First-principles data

formula	system	functional	remark	result
Ge on Ga's site with added H near the interface of Al2O3 on GaN(0001)	in the GaN, 3.5 Å away from interface 1 with Al₂O₃, gallium face (0001)	HSE	one site in one model	net spin magnetic moment in charge state 0 0.00 μ_B
one S atom on a free-standing hexagonal BN monolayer with one N atom and its three nearest neighbours removed and the 6 atoms at the pore edge replaced by O	at its landing spot on the sheet	r²SCAN+rVV10	-	net spin moment 2 μ_B
N-decorated O vacancy near the interface of amorphous HfO₂ on amorphous SiO₂ (interface model 2)	z = 1.0 Å into amorphous HfO₂, with z = 0 at interface 1	HSE	one site in one model	net spin magnetic moment in charge state +2 1 μ_B; length of the shortest bond formed by the N atom, with O, charge state +2 1.373 angstrom; partial charge of the nitrogen atom from intrinsic atomic orbitals, charge state +2 -0.30 e; peak single-atom spin from Hirshfeld population analysis, on N, in the +2 charge state 0.69 μ_B
O vacancy near the interface of Hf₀.₅Zr₀.₅O₂/SiO₂ on Si(001)	2.1 Å into the amorphous SiO2 from interface 2, the first interface of SiO2 with Hf0.5Zr0.5O2, at a site bonded to 2 Si	HSE	one site in one model	net spin magnetic moment in charge state 0 0.00 μ_B; d(Si–Si), shortest across the vacancy in the 0 charge state 2.38 angstrom